According to r²SCAN+rVV10//rev-vdW-DF2, the reaction Ru(EtCp)(dmpd)* → Ru(dmpd)* + (EtCp)* on Ru(0001) precovered with 7.5 O per nm² (1.59 nm² cell, dmpd: 2,4-dimethylpentadienyl) (remark: the same calculation in rev-vdW-DF2 missed its lab check on clean surfaces' barriers; any barrier to entering the layer is left out; DFT didn't follow the whole path) has an apparent activation barrier, referenced to the gas-phase reactant of -0.21 eV.
At the r²SCAN+rVV10//rev-vdW-DF2 level, the reaction SiF2* → SiF* + F* on Mo(110) precovered with 10.7 O per nm² (1.12 nm² cell) (remark: the same calculation in rev-vdW-DF2 missed its lab check on clean surfaces' barriers; the layer has a lower arrangement that the search missed; the layer rearranges into a higher form than its reference, and a lower one may exist; any barrier to entering the layer is left out) shows an apparent activation barrier, referenced to the gas-phase reactant of -1.38 eV.